Formula & Space group & Case & Functional & Remark & Formation energy [eV] \\
\hline
BaMg4GeSi2 & P4/mmm & neutral Mg-on-Ge antisite, 32-atom cell, from the pure elements & PET-MAD-S 1.6 (machine-learned potential) & - & 2.80 \\
K2SnSe3 & #2 & neutral Sn_i center, 36-atom cell, from the pure elements & DFT-LDA & doubtful: it includes the strain energy of another functional's geometry & 0.34 \\
In5AlAs2Sb4 & P1 & neutral In vacancy (site 1 of 5), 36-atom cell, from the pure elements & GGA-PBEsol & doubtful & 2.72 \\
Ge2PtS2Te2 & - & neutral Ge_Pt center in a sheet, 35-atom cell, from the pure elements & r²SCAN+D3(BJ)-ATM & doubtful: it includes the strain energy of another functional's geometry & 2.05 \\
Sn2TeSe6 & - & neutral Sn_Se center (next to 1 Sn and 2 Te) in a sheet, 27-atom cell, from the pure elements & GGA-PBEsol & - & 0.94 \\
YPd4P2 & #136 & neutral V_P center, 28-atom cell, from the pure elements & GGA-PBEsol & - & 2.35 \\
Ba3Bi4O12 & #204 & neutral V_Ba center, 38-atom cell, from the pure elements & rev-vdW-DF2 & doubtful: it includes the strain energy of another functional's geometry & 7.92 \\
Zr5BSn3 & #193 & neutral V_Sn center, 36-atom cell, from the pure elements & r²SCAN-L & doubtful: it includes the strain energy of another functional's geometry & 3.38 \\
Fr2NbSeBr5 & #107 & neutral He_i center, 36-atom cell, from the pure elements & GGA-PBEsol & - & 0.21 \\
Zn4S3Te & #115 & neutral Te_S center (site 2 of 2), 32-atom cell, from the pure elements & r²SCAN-L & doubtful: it includes the strain energy of another functional's geometry & 1.32 \\
GaAl6P2As5 & #44 & neutral Al_i center, 28-atom cell, from the pure elements & WC & doubtful: it includes the strain energy of another functional's geometry & 2.67 \\
Ba2Pd3AuSn4 & P-4m2 & neutral B interstitial, 30-atom cell, from the pure elements & r2SCAN meta-GGA & - & 2.45 \\
Sn3Br2I4 & #164 & neutral V_I center (site 2 of 2), 36-atom cell, from the pure elements & r²SCAN+rVV10 & - & 2.72 \\
K2SnSeTe & #2 & neutral V_K center (6-fold site), 30-atom cell, from the pure elements & GGA-PBEsol & - & 2.18 \\
RbAgPtF6 & #149 & neutral O_i center, 27-atom cell, from the pure elements & MACE-MPA-0+D3(BJ) (machine-learned potential) & - & 1.42 \\
Sc2ZrS3 & P63/mmc & neutral Sc interstitial, 36-atom cell, from the pure elements & HSE06 hybrid DFT & doubtful: it includes the strain energy of another functional's geometry & 3.91 \\
Ba2SnTe3 & #164 & neutral Li_i center, 24-atom cell, from the pure elements & DFT-LDA & doubtful: it includes the strain energy of another functional's geometry & -0.44 \\
Sc6NbO12 & #148 & neutral V_Sc center, 38-atom cell, from the pure elements & r2SCAN meta-GGA & - & 12.54 \\
SrAuAs & #187 & neutral As_Au center, 24-atom cell, from the pure elements & rMS-RPBEl & doubtful: it includes the strain energy of another functional's geometry & 1.02 \\
Nb3W4 & #146 & neutral V_W center (site 2 of 2), 35-atom cell, Nb-rich & GGA-PBEsol & - & 4.16 \\
Fe2Pd & #227 & neutral Fe_Pd center, 24-atom cell, Pd-rich & GGA-PBEsol & - & 0.60 \\
MgHf12Al3 & #123 & neutral Mg_Al center (site 1 of 2), 32-atom cell, from the pure elements & r²SCAN+D3(BJ) & - & 1.28 \\
LaScPd6 & P4/mmm & neutral Sc-on-La antisite, 32-atom cell, from the pure elements & GGA-PBEsol & - & -0.20 \\
La4PoTe3 & Pm-3m & neutral La vacancy (next to 6 Te), 32-atom cell, from the pure elements & GGA-PBEsol & doubtful & 1.96 \\